We ran DFT-r2SCAN on Au(Si) in hafnon (HfSiO4) and found that its r_min(Au–O), charge state q = +1 is 1.88 Å, its Au off-site displacement, q = +1 is 0.05 Å, its r_min(Au–O), charge state q = 0 is 1.93 Å, its Au off-site displacement, q = 0 is 0.00 Å, its r_min(Au–O), charge state q = -1 is 1.96 Å and its Au off-site displacement, q = -1 is 0.03 Å.